compound & space group & case & method & remark & result \\
\hline
A15 V3Au & Pm-3n & +2% uniaxial strain along [110] & CHGNet 0.3.0 (machine-learned potential) & - & strain energy 0.856 meV per atom; applied uniaxial stress (σ > 0 for tension) 1.090 GPa \\
trigonal ScInPbCl6 & P312 & uniaxial [0001] strain of +1.5%, laterally clamped & MACE-MPA-0 (machine-learned potential) & - & strain energy 0.297 meV per atom; applied uniaxial stress (σ > 0 for tension) 0.182 GPa \\
monoclinic SrMg3PbN4 & Cm & uniaxial [001] strain of +3%, laterally clamped & r²SCAN & - & strain energy 6.255 meV per atom; applied uniaxial stress (σ > 0 for tension) 4.654 GPa \\
Ba4Hf3O10 & I4/mmm & -1% uniaxial strain along [001] & PET-OMAD-S (machine-learned potential) & - & strain energy 1.051 meV per atom; applied uniaxial stress (σ > 0 for tension) -2.246 GPa \\
Y2Mo2O7 pyrochlore & - & uniaxial strain ∥ [001]: +1.6% & SevenNet-l3i5 (machine-learned potential) & - & strain energy 1.838 meV per atom; applied uniaxial stress (σ > 0 for tension) 2.898 GPa \\
monoclinic BaSiP2O8 & C2/m & -1.6% (001) biaxial strain & MACE-MPA-0 (machine-learned potential) & - & strain energy 5.385 meV per atom; direction-averaged in-plane stress σ_ip (positive for tension) -4.231 GPa \\
monoclinic RbCdInI4Br2 & C2 & +1.5% (001) biaxial strain & GGA-PBEsol & - & strain energy 1.276 meV per atom; direction-averaged in-plane stress σ_ip (positive for tension) 0.355 GPa \\
trigonal TlSnSbBr6 & P312 & -1.2% (0001) biaxial strain & PET-OMAD-S (machine-learned potential) & - & strain energy 0.761 meV per atom; direction-averaged in-plane stress σ_ip (positive for tension) -0.273 GPa \\
BaSrPbF6 & Imm2 & -2% uniaxial strain along [100] & PET-OMat-S (machine-learned potential) & - & strain energy 1.604 meV per atom; applied uniaxial stress (σ > 0 for tension) -1.382 GPa \\
Tl2NbO3F & I4mm & -1% uniaxial strain along [100] & r²SCAN & - & strain energy 0.865 meV per atom; applied uniaxial stress (σ > 0 for tension) -1.498 GPa \\
tetragonal SrLaCu2Ge12 & I4/mmm & -0.5% (100) biaxial strain & PET-OMat-S (machine-learned potential) & - & strain energy 0.129 meV per atom; direction-averaged in-plane stress σ_ip (positive for tension) -0.170 GPa \\
tetragonal WO3 & P4/ncc & uniaxial strain ∥ [100]: +3.6% & r²SCAN-L & - & strain energy 7.257 meV per atom; applied uniaxial stress (σ > 0 for tension) 5.118 GPa \\
Mg2PbZnTe4 & Pm & +1.5% uniaxial strain along [100], other dimensions held & PET-MAD-S 1.6 (machine-learned potential) & - & strain energy 0.952 meV per atom; applied uniaxial stress (σ > 0 for tension) 0.596 GPa \\
21H-SiC & P3m1 & -3% (0001) biaxial strain & EDIP (force field) & - & strain energy 31.13 meV per atom; direction-averaged in-plane stress σ_ip (positive for tension) -16.62 GPa \\
tetragonal W3Si2 & P4/mbm & -2% (001) biaxial strain & GGA-PBEsol & doubtful & strain energy 11.89 meV per atom \\
Ba2SiO4 & P21/m & -2.4% biaxial strain in the (100) plane & GGA-PBEsol & - & strain energy 5.965 meV per atom; direction-averaged in-plane stress σ_ip (positive for tension) -2.192 GPa \\